Calculated properties

[rev-vdW-DF2] OH-terminated amorphous SiO2 (4.1 OH nm⁻²), band of the C-C stretch of CH bonded to two C and Hf (2 modes per cell) at the reacting site after the step O-H* + (O)2Hf(C5H5)(NMe2)* → (O)3Hf(C5H5)* + HNMe2 (earlier: HfCp(NMe2)3 binds at O-H and loses NMe2 as HNMe2, then the grafted group loses NMe2 as HNMe2 to another O-H), computational cell 1.5 nm² in area (remark: not checked against measurements; one small patch, and a learned potential made the glass; the product may have lower forms): infrared band strength per cell for out-of-plane polarisation = 0.1 km/mol